We ran LAK with a full core hole on r2SCAN geometries on an O atom (neighbours Ga at 1.78 Å (which has 4 O), Zn at 2.02 Å (4 O), In at 2.18 Å (5 O); 2.22 Å from the defect) at an O vacancy (charge +2; the missing O was bonded to 2 In and 1 Ga; nearest metals In at 2.5 Å, In at 2.6 Å, Ga at 2.6 Å, Ga at 3.2 Å and Zn at 3.2 Å) in InGaZnO$_{4}$ quenched into the amorphous state at 3 K ps⁻¹ (1 eV line broadening, absolute energy scale set by the measured peak of ZnO) (remark: such values missed their lab check; a learned potential made the glass) and found that its onset of the O K-edge absorption (where the cross-section reaches 0.25 Mb) is 531.46 eV, its centroid of the O K-edge absorption (over 528 to 548 eV) is 538.42 eV, its peak energy of the O K-edge absorption (1st of 3 peaks) is 533.9 eV, its peak energy of the O K-edge absorption (2nd of 3 peaks) is 536.6 eV and its peak energy of the O K-edge absorption (3rd of 3 peaks) is 538.3 eV.